Calculated properties

Within r2SCAN, an O atom (bonded to 1 In and 3 Zn; 3.16 Å from the defect) at interstitial H (charge -1; as H on metal; nearest metals Zn at 1.5 Å, Zn at 1.8 Å, Zn at 2.1 Å, Zn at 2.7 Å and Zn at 3.1 Å) in a-InZnO (In:Zn = 1:3) (remark: not checked against measurements; a learned potential made the glass; usually not the lowest form at this charge; without the cell's charged background, about 0.2 eV higher per unit of positive charge; with the core hole its sign may differ) is found to have an initial-state O 1s core-level shift (CLS) from the mean O binding energy in the defect-free film of 0.07 eV and an O 1s binding energy shift in the initial-state approximation, relative to the same atom without the defect of -0.12 eV.
Within ωB97M-V/SMD//B3LYP-D4 with 12 explicit outer waters, the aqueous equilibrium [As(C2O4)(OH)4]⁻ ⇌ [AsO2(C2O4)(OH)]²⁻ + H2O + H⁺ (ligand, in any protonation state: oxalate) (remark: this method missed its lab check; the method's mean absolute error on like measurements is 1.6 log units) is found to have a negative base-10 logarithm of the acid dissociation constant at 25 °C of 7.1 and a standard-state reaction Gibbs free energy (25 °C) of 40.6 kJ mol⁻¹.
Within transition-state theory on r²SCAN+rVV10, the reaction Si-H* + V(NMe2)4 → Si-V(NMe2)3* + HNMe2 (ligand exchange on a hydrogen-ended surface) on Si(100)-(2×1), with one H on each dimer atom (1.18 nm² cell) (remark: not checked against measurements; a lower path may exist) is found to have a log10 of the surface reaction rate constant in s⁻¹, starting from the adsorbed state, at 100 °C of 2.5, a log10 of the surface reaction rate constant in s⁻¹, starting from the adsorbed state, at 200 °C of 4.6, a log10 of the surface reaction rate constant in s⁻¹, starting from the adsorbed state, at 300 °C of 6.0 and a log10 of the surface reaction rate constant in s⁻¹, starting from the adsorbed state, at 400 °C of 7.0.
Within r2SCAN, Ti on the Ni sublattice at the Σ5 (210)[001] symmetric tilt GB of NiSi2 with the fluorite structure (1.30 nm² per solute atom) (remark: not checked against measurements) is found to have a segregation energy from its most stable form, off the lattice sites beside an empty Ni site, in bulk NiSi2 (negative if bound) (most stable site) of -2.05 eV.
Within binary-encounter-Bethe (BEB) theory on G0W0 levels//ωB97X-D3(BJ), gaseous PtMe3(NH2) (name: amidotrimethylplatinum) (remark: not checked against measurements) is found to have a total electron impact ionisation cross-section at 70 eV of 20.8 Å², a total electron impact ionisation cross-section at 100 eV of 20.1 Å², a total electron impact ionisation cross-section at 200 eV of 15.9 Å², a total electron impact ionisation cross-section at 500 eV of 9.34 Å² and a total electron impact ionisation cross-section at 1000 eV of 5.66 Å².
A Zn atom (bonded to 4 O; to 5 O without the defect; 3.75 Å from the defect) at an O vacancy holding one H (charge -1; as H on metal; the missing O was bonded to 2 In and 2 Zn; nearest metals Zn at 1.9 Å, In at 2.1 Å, In at 2.3 Å, Zn at 2.7 Å and Zn at 3.2 Å) in a-InZnO (In:Zn = 1:2) was studied in r2SCAN (remark: such values missed their lab check; a learned potential made the glass; it may ionize in a larger cell; metals trap two of the electrons, and in HSE06 such forms are almost never as stable as charge +1), where its ⁶⁷Zn C_Q equals 23.0 MHz and its quadrupolar asymmetry parameter ηQ equals 0.84.
layered hexagonal GaN alloyed with In (8.33% of the cation sublattice), flat layers imposed (epitaxially strained to the (0001) plane of the wurtzite phase at -2% biaxial strain, single Ga44In4N48 SQS) was studied in HSE06 on r²SCAN+rVV10 geometries (remark: not checked against measurements), where its energy relative to the wz film equals 652.2 meV per formula unit.
Within PBEsol on HSE06 geometries, a Si dangling bond (backed by three Si, a centre of the Pb family) (charge -1; 0.7 Å into the Si from the interface; nearest its centre are Si at 0.0 Å, Si at 2.3 Å and Si at 2.3 Å) in a stack of SiO2 on Si(111) (remark: atoms' shifts narrowly missed their lab check; one small model of the interface) is found to have an average initial-state Si 2p BE shift due to the defect for 2 atoms 3.7 Å from its center of -0.40 eV, an initial-state shift in the 1s binding energy of one oxygen atom caused by the defect centered 3.8 Å away of -0.39 eV, an average initial-state Si 2p BE shift due to the defect for 2 atoms 3.8 Å from its center of -0.36 eV, an average initial-state Si 2p BE shift due to the defect for 2 atoms 3.9 Å from its center of -0.36 eV, an initial-state shift in the 1s binding energy of one oxygen atom caused by the defect centered 3.9 Å away of -0.33 eV and an average initial-state Si 2p BE shift due to the defect for 2 atoms 4.0 Å from its center of -0.40 eV.
Within r²SCAN+rVV10//rev-vdW-DF2, the dissociation step *Ru(CH2CHCHCH2)(CO)3 → *Ru(CH2CHCHCH2)(CO)2 + *CO on the (0001) facet of Ru (remark: the same calculation in rev-vdW-DF2 missed its lab check; a ligand is bound by another atom than usual) is found to have a barrier height from the adsorbed reactant to the transition state of 0.76 eV.
A Ni dopant on a Si site (Ni_Si) in beta-SiC (3C polytype, charge 0, spin 1, about Cs symmetry, nucleus: C with 3 Si at 1.88 to 1.90 Å and 1 Ni at 1.96 Å, 1.96 Å from the atom with the most spin) was studied in HSE06, where its A(¹³C) principal value (smallest in magnitude) equals 0.43 MHz, its principal ¹³C hyperfine coupling constant of intermediate magnitude equals 0.68 MHz, its largest-magnitude principal component of the carbon-13 HFC tensor equals -25.4 MHz and its core-polarization correction to the ¹³C Fermi-contact hyperfine coupling equals 8.59 MHz.
a shorted capacitor of wurtzite AlN (0001) between Ti-ended TiN(111) electrodes (8 cation planes thick, rock-salt TiN strained to fit the film, abrupt single-domain model, with 1 N added for each outermost cation at its top interface, polarized away from the top interface) was studied in PBEsol on r²SCAN+rVV10 geometries (remark: not checked against measurements; an electrode reconstructed; sensitive to spin in the reference capacitor), where its Φn(top interface) − Φn(stoichiometric top interface) equals 1.53 eV.
Within HSE06, a Si vacancy with added H near the interface of amorphous SiO2 on amorphous InGaZnO4 (1.8 Å into the amorphous SiO2 from interface 1) (remark: one site in one model; one charge is only metastable; the passivant doesn't stay bonded at the defect; the defect moves or rebonds away from this site; includes a wider rearrangement of the stack; an unsure charge correction; this method missed its lab check) is found to have a (-1/-2) charge transition level above the a-InGaZnO4 VBM of 3.20 eV.
The reaction Pd* + THF(g) → Pd(THF)* at a top Pd atom (originally bonded to 4 Cl) on α-PdCl2 (110) surface (1.55 nm² surface cell) was studied in rev-vdW-DF2//r²SCAN+rVV10 (remark: not checked against measurements; a state may be metastable), where its reaction energy of ligand uptake equals -0.02 eV.
Within RPBE on rescaled r²SCAN geometries, a freestanding 1.28-nm-thick (0001)-oriented thin film of C1 W1 in No. 187 (ordered array of 6.8 nitrogen adatoms per nm² on the upper face of 9 atomic layers ending in tungsten on both sides) (remark: not checked against measurements) is found to have an energy of adsorption per nitrogen atom from 1/2 N2, negative when bound, neglecting zero-point vibrations of -1.43 eV.
A pair made of an Y dopant on an Al site and an Y dopant on an Al site (Y_Al–Y_Al) in alpha-Al2O3 (most stable configuration of each charge state) was studied in HSE06 (remark: the supercell may bias an open shell's anisotropy; a charge isn't stable at this strain; not checked against measurements), where its change in defect formation energy at +2% biaxial strain in the (001) plane for charge state -1, with the Fermi level at the VBM equals -1867 meV.
an additional Br atom in a-Ti37Al27C36 (mean of the supercells, without zero-point correction) was studied in PBEsol on rescaled r²SCAN geometries (remark: not checked against measurements; a most stable site has a host atom moved to another place, and a lower one may have been missed; a site's energy may be too low, if the glass itself settled; the glass itself settled at a site, which makes this unsure; a learned potential made the glass), where its E_sol (most stable site, per atom, vs. Br2 gas) equals -0.28 eV.